Calculated properties

ZnTiO2Cl2, Br substituting for Cl (next to 2 Ti) in a sheet, 1 in 8 by HSE03 (remark: doubtful) -> CBM depth below vacuum 5.0 eV